formula	space group	functional	result
FeCo2Ga3	P4/mmm, no. 123	r²SCAN	cell volume per atom 12.0 Å³ per atom
NaAgSnCl6	P-31c, no. 163	r²SCAN+rVV10	cell volume per atom 24.4 Å³ per atom
Tl3Sr2PaSe6	C2/m	r²SCAN+rVV10	cell volume per atom 30.9 Å³ per atom
Sr4ZrTi3O12	P4/mmm	r²SCAN	DOS effective mass md* of the conduction band 1.3 m_e; effective density of states in the conduction band at 300 K 3.7e+19 per cm³; splitting between the lowest and second-lowest conduction bands 0.04 eV; mh* 2.3 m_e; m*_DOS,h 6.0 m_e; valence band effective density of states Nv at 300 K 3.7e+20 per cm³